Simulation summary

Formula & Space group & System & Functional & Remark & Result \\
\hline
β-Ga2O3 & C2/m & C on O's site next to interstitial Li, in its lowest form at each charge & DFT (r2SCAN) & not checked against measurements & lowest principal value of the force dipole tensor at defect charge q = -1, Fermi level at the top of the valence band (positive when it dilates the crystal) 12.0 eV; intermediate principal component of the defect elastic dipole in charge state -1, Fermi energy at the valence-band maximum, positive for a defect that expands the host 13.0 eV; largest principal value of the elastic dipole tensor in charge state -1 with the Fermi level at the VBM (positive for lattice expansion) 22.4 eV \\
Ru(0001) (clean surface) & - & reaction Ru(EtCp)2 → C14H17Ru* + H* (by C-H scission; Ru(EtCp)2 = bis(ethylcyclopentadienyl)ruthenium) at a full inhibitor layer of butylamine (bound by BuNH2 → C4H10N* + ½ H2; 2.5 per nm²), supercell area 1.57 nm², p_gas = 10 Pa & transition-state theory on rev-vdW-DF2//r2SCAN+rVV10 & not checked against measurements; an unconfirmed saddle; assumes that the H is carried off; with estimated vibrations & log10(r_net / s⁻¹) per site at 150 °C, competing reactions neglected -3.2; log10(r_net / s⁻¹) per site at 250 °C, competing reactions neglected -2.9; log10(r_net / s⁻¹) per site at 350 °C, competing reactions neglected -2.6 \\
the reaction SiHN(CH3)2* → SiN(CH3)2* + H* on W(110) & - & - & harmonic transition-state theory on optB88-vdW//rev-vdW-DF2 & the same calculation in rev-vdW-DF2 missed its lab check on barriers & log10 of the reverse rate constant in s⁻¹ at 300 °C, per site at unit coverages 7.6 \\
CuAl2 & I4/mcm, tetragonal & freestanding [110]-oriented nanowire, 0.49 nm in diameter,, 11 atoms/cell, cell formula Al7Cu4, 300 K, I ∥ wire axis & RPBE on rescaled r2SCAN geometries & not checked against measurements; partly reconstructed from the ideal cut & Sharvin conductance 2.73 G₀; ballistic conductance per unit cross-sectional area 1.09 ×10¹⁵ S/m²; per-area ballistic conductance ratio (G/A)/(G/A)_bulk 1.24; conductivity normalised by its bulk value at the same constant τ 0.821 \\